At the transition-state theory on r2SCAN+rVV10 level, the reaction Ru(EtCp)2 → C14H17Ru* + H* (by C-H scission; Ru(EtCp)2 = bis(ethylcyclopentadienyl)ruthenium) at a full inhibitor layer of acetone (bound by acetone → C3H5O* + ½ H2; 4.4 per nm²), less one molecule per cell, on bare Ru(0001) (1.57 nm² cell, gas at 10 Pa) (remark: not checked against measurements; an unconfirmed saddle; the inhibitors move aside, over an unknown barrier; with estimated vibrations) shows a Arrhenius activation energy of the reaction from the adsorbed state (250 °C) of 0.49 eV, a log10 of the prefactor of the reaction from the adsorbed state in s⁻¹ (250 °C) of 12.8, a log10 of the rate constant of the reaction from the adsorbed state in s⁻¹ (250 °C) of 8.1, a log10 of the reverse rate constant in s⁻¹ (250 °C) of 6.2 and a log10 of the reaction probability per collision (250 °C) of -1.0.
At the transition-state theory on HSE06-D3(BJ)//r2SCAN+rVV10 level, the reaction O-H* + ZnEt2 → O-ZnEt* + C2H6 (ZnEt2 = diethylzinc) at a full inhibitor layer of butanethiol (bound by BuSH + OH* → C4H9S* + H2O; 3.3 per nm²), less one molecule per cell, on OH-terminated amorphous HfO$_{2}$ (6.7 OH nm⁻²) (1.19 nm² cell, gas at 10 Pa) (remark: not checked against measurements; one patch of a glass that a learned potential made; with estimated vibrations) shows a Arrhenius activation energy of the reaction from the adsorbed state (250 °C) of 0.49 eV, a log10 of the rate constant of the reaction from the adsorbed state in s⁻¹ (250 °C) of 7.4, a log10 of the reverse rate constant in s⁻¹ (250 °C) of -4.5, a Arrhenius activation energy of desorption of the gaseous product (250 °C) of 0.31 eV, a log10 of the rate constant of desorption of the gaseous product in s⁻¹ (250 °C) of 11.6 and a log10 of the reaction probability per collision (250 °C) of -3.2.
At the transition-state theory on rev-vdW-DF2//r2SCAN+rVV10 level, the reaction Mo(CO)6 → Mo(CO)5* + CO* at a full inhibitor layer of 2,2,6,6-tetramethyl-3,5-heptanedione (enol) (bound by Hthd → C11H19O2* + ½ H2; 1.7 per nm²) on bare TiN(100) (1.78 nm² cell, gas at 10 Pa) (remark: not checked against measurements; an unconfirmed saddle; its electronic state is in doubt; with estimated vibrations) shows a Arrhenius activation energy of the reaction from the adsorbed state (250 °C) of 0.97 eV, a log10 of the rate constant of the reaction from the adsorbed state in s⁻¹ (250 °C) of 1.3 and a log10 of the forward rate per site in s⁻¹, ignoring the reverse reaction (250 °C) of -8.2.
At the transition-state theory on optB88-vdW//r2SCAN+rVV10 level, the reaction [C7H5O2]* + HfCl4 → Cl* + [C7H5O2]HfCl3 at a full inhibitor layer of benzoic acid (bound by PhCOOH + OH* → C7H5O2* + H2O; 3.4 per nm²) on OH-terminated amorphous SiO$_{2}$ (4.1 OH nm⁻²) (1.45 nm² cell, gas at 10 Pa) (remark: not checked against measurements; an unconfirmed saddle; one patch of a glass that a learned potential made; the slab has a lower form; with estimated vibrations) shows a Arrhenius activation energy of the reaction from the adsorbed state (250 °C) of 1.20 eV, a log10 of the rate constant of the reaction from the adsorbed state in s⁻¹ (250 °C) of 1.5, a log10 of the reverse rate constant in s⁻¹ (250 °C) of 6.3 and a log10 of the reaction probability per collision (250 °C) of -6.3.
At the transition-state theory on rev-vdW-DF2//r2SCAN+rVV10 level, the reaction [C4H9S]* + TiI4 → I* + [C4H9S]TiI3 at a full inhibitor layer of butanethiol (bound by BuSH → C4H9S* + ½ H2; 6.1 per nm²) on bare Cu(111) surface (1.48 nm² cell, gas at 10 Pa) (remark: not checked against measurements; a higher saddle may lie on the way; an inhibitor lifts off the surface, over an unknown barrier; from a constrained structure, not a true saddle; includes a rearrangement of the surface; the top may be a constrained point on the way into the layer; with estimated vibrations) shows a Arrhenius activation energy of the reaction from the adsorbed state (400 °C) of 2.25 eV, a log10 of the rate constant of the reaction from the adsorbed state in s⁻¹ (400 °C) of -3.7, a log10 of the reverse rate constant in s⁻¹ (400 °C) of -2.5 and a log10 of the reaction probability per collision (400 °C) of -18.0.
According to transition-state theory on optB88-vdW//r2SCAN+rVV10, the reaction MoO2Cl2 → MoO2Cl* + Cl* at a full inhibitor layer of ethanol (bound by EtOH → C2H5O* + H*; 5.1 per nm²) on clean TiSi$_{2}$(001) with the C54 structure (1.57 nm² cell, gas at 10 Pa) (remark: not checked against measurements; from a constrained structure, not a true saddle; the slab has a lower form; the top may be a constrained point on the way into the layer; with estimated vibrations) has a Arrhenius activation energy of the reaction from the adsorbed state (400 °C) of 0.41 eV, a log10 of the reverse rate constant in s⁻¹ (400 °C) of 5.8 and a log10 of the forward rate per site in s⁻¹, ignoring the reverse reaction (400 °C) of 0.8.
At the transition-state theory on rev-vdW-DF2//r2SCAN+rVV10 level, the reaction Hf(NMe2)4 → C8H23HfN4* + H* (by C-H scission, on the surface's metal atoms; Hf(NMe2)4 = tetrakis(dimethylamido)hafnium) at a full inhibitor layer of aniline (bound by aniline → C6H6N* + ½ H2; 3.5 per nm²) on O-precovered W(110) (θ = 0.5 ML, threefold hollows, 2×1 structure) (1.70 nm² cell, gas at 10 Pa) (remark: not checked against measurements; with estimated vibrations) shows a Arrhenius activation energy of the reaction from the adsorbed state (250 °C) of 1.79 eV, a log10 of the rate constant of the reaction from the adsorbed state in s⁻¹ (250 °C) of -9.2 and a log10 of the reaction probability per collision (250 °C) of -24.2.
At the transition-state theory on optB88-vdW//r2SCAN+rVV10 level, the reaction N-H* + MoO2Cl2 → N-MoOCl2(OH)* on θ-TaN(0001) terminated by a full layer of NH at the next N sites (0.89 nm² cell, gas at 10 Pa) (remark: r2SCAN+rVV10 missed its lab check on sticking probabilities; crowded by its periodic images; its electronic state is in doubt; the adsorbed molecule is an ion) shows a Arrhenius activation energy of the reaction from the adsorbed state (250 °C) of 1.00 eV, a log10 of the rate constant of the reaction from the adsorbed state in s⁻¹ (250 °C) of 2.4 and a log10 of the forward rate per site in s⁻¹, ignoring the reverse reaction (250 °C) of -2.5.